Within DFT-PBEsol, the solute Cd on the (111) surface of Ni [Fm-3m] (unreconstructed, with the B step (close-packed, with a triangular microfacet), on the vicinal (332) surface with terraces 11.3 Å wide, one Cd per 7.3 Å of step, with Cd as an adatom on the terrace, in an hcp hollow) is found to have a magnetic moment on the Cd atom of 0.0 Bohr magnetons.